DFT results

Compound & Case & Functional & Remark & log10 of the uptake rate ratio of Ru(0001) to SiOCH at 150 °C & log10 of the uptake rate ratio of Ru(0001) to SiOCH at 250 °C & log10 of the uptake rate ratio of Ru(0001) to SiOCH at 350 °C \\
\hline
bare Ru(0001) surface versus a methylated amorphous SiO2 surface used to model SiOCH, with 2.8 Si-CH3 and 1.4 OH per nm² & initial uptake of RuO4 after the inhibitor iodoethane (100 Pa; a layer with a one-molecule gap in each cell wherever it stays), P_prec = 10 Pa & transition-state theory on rev-vdW-DF2//r2SCAN+rVV10 (no better than guessing on published processes) & this method missed its lab check on sticking probabilities; first steps on ideal surfaces, not a film's selectivity; one patch of a glass that a learned potential made; the slab may have a lower form; this approach missed its lab check on selectivity; uptake on Ru(0001) may be too high; uptake on SiOCH may be too low & 13.8 & 11.9 & 10.6 \\